Simulation summary

crystal, space group, system, method, work function [eV]
Ta-Pt compound TaPt2, Immm, (110) face, DFT-r2SCAN, 4.96
YNi4Pt, Cmmm, (201) surface, DFT-r2SCAN, 4.24
zirconium germanide Zr3Ge, P42/n, (120) face, DFT-r2SCAN, 3.64
calcium palladium silicide Ca2PdSi, P21/m, (10-1) face, DFT-r2SCAN, 1.87